formula  system  theory  remark  initial-state ΔBE(Zn 1s) vs. the Zn mean in the defect-free film [eV]  change in the atom's initial-state Zn 1s binding energy on introducing the defect [eV]
amorphous InGaZnO₄  Zn atom (bonded to 4 O; 2.78 Å from the defect) at an O vacancy (charge 0; the missing O was bonded to 2 In and 2 Zn; nearest metals In at 1.4 Å, Zn at 1.8 Å, In at 2.4 Å, Zn at 2.8 Å and In at 3.8 Å)  r2SCAN  not checked against measurements; a learned potential made the glass; with the core hole its sign may differ  0.45  0.73